V₇Cr (I4/mmm), +3% equibiaxial strain in (001), other strain components zero by HSE → density of states within about 0.2 eV of the Fermi level 1.230 states/eV per atom, energy relative to the unstrained cell 30.68 meV/atom, mean in-plane stress, positive in tension 11.66 GPa
YSc2InN (P4/mmm) by r²SCAN → density of states within about 0.2 eV of the Fermi level 0.473 states/eV per atom
Ge2Sn (I41/amd) by HSE → density of states within about 0.2 eV of the Fermi level 0.011 states/eV per atom
BaCaIrGa (R3m) by M06-SX → density of states within about 0.2 eV of the Fermi level 0.571 states/eV per atom
Hf₃TiGe₂ (Fmm2) by rev-vdW-DF2 → density of states within about 0.2 eV of the Fermi level 0.434 states/eV per atom
ZrIrPtNi (Pmmm) by GGA-PBEsol → density of states within about 0.2 eV of the Fermi level 0.782 states/eV per atom, mean Fermi velocity 2.967 10⁵ m/s, spin polarisation near the Fermi level -5.67 %, shear modulus (Hill average) 118.0 GPa, Young's modulus (Hill average) 304.9 GPa, largest spin moment on one atom 0.094 μB
SrIr₃B₂ (P6/mmm) by GGA-PBEsol → density of states within about 0.2 eV of the Fermi level 0.169 states/eV per atom, shear modulus (Hill average) 137.2 GPa, Young's modulus (Hill average) 345.1 GPa, elastic constant C11 414.1 GPa, elastic constant C12 150.4 GPa, elastic constant C13 132.6 GPa
Mg2Sc2Ag3Zn (P-4m2) by rev-vdW-DF2 → density of states within about 0.2 eV of the Fermi level 0.654 states/eV per atom
Ba₄Zn (I4/m) by HSE → density of states within about 0.2 eV of the Fermi level 1.014 states/eV per atom
SnTiSe₂Te₂ (P2/m) by MS0 → density of states within about 0.2 eV of the Fermi level 0.305 states/eV per atom
B4N3As (P3m1), +2.4% biaxial strain in the (0001) plane by v2-sregTM → density of states within about 0.2 eV of the Fermi level 0.113 states/eV per atom
W₂IrRu (P4/mmm) by r²SCAN → density of states within about 0.2 eV of the Fermi level 0.704 states/eV per atom, mean Fermi velocity 5.855 10⁵ m/s, shear modulus (Hill average) 166.8 GPa, Young's modulus (Hill average) 430.6 GPa, elastic constant C11 649.0 GPa, elastic constant C12 123.1 GPa
Hf₃LiAl₂ (P4/mmm) by r²SCAN → density of states within about 0.2 eV of the Fermi level 0.725 states/eV per atom
beta-zirconium monosilicide (Cmcm) by r²SCAN → density of states within about 0.2 eV of the Fermi level 0.269 states/eV per atom
BaZn₃Al (I4mm) by optPBE-vdW → density of states within about 0.2 eV of the Fermi level 0.615 states/eV per atom
NbSiSb (P4/nmm) by GGA-PBEsol → density of states within about 0.2 eV of the Fermi level 0.177 states/eV per atom, shear modulus (Hill average) 109.4 GPa, Young's modulus (Hill average) 263.0 GPa, elastic constant C11 266.7 GPa, elastic constant C12 93.31 GPa, elastic constant C13 81.89 GPa
WNbCSn (P-3m1) by r2SCAN+SOC → density of states within about 0.2 eV of the Fermi level 0.545 states/eV per atom
Zr₂Ir (I4/mcm) by r2SCAN+SOC → density of states within about 0.2 eV of the Fermi level 1.016 states/eV per atom
BaIr2B2 (Fddd) by DFT-LDA → density of states within about 0.2 eV of the Fermi level 0.220 states/eV per atom
MgTaN₂ (R-3m) by WC → density of states within about 0.2 eV of the Fermi level 0.258 states/eV per atom, mean Fermi velocity 6.759 10⁵ m/s
Sc3Pd2Ni (P4/mmm), -3% uniaxial strain along [110], other dimensions held by r2SCAN+SOC → density of states within about 0.2 eV of the Fermi level 0.573 states/eV per atom, uniaxial stress, positive in tension -5.716 GPa
Hf₃Rh₂Cu (P4/mmm) by GGA-PBEsol → density of states within about 0.2 eV of the Fermi level 0.729 states/eV per atom
La₂CuSi₃ (P-6m2) by HSE → density of states within about 0.2 eV of the Fermi level 0.374 states/eV per atom
In2Ga2Sb3As (P3m1), +1.5% biaxial strain in the (0001) plane by r²SCAN → density of states within about 0.2 eV of the Fermi level 0.062 states/eV per atom, energy relative to the unstrained cell 4.417 meV/atom, mean in-plane stress, positive in tension 1.504 GPa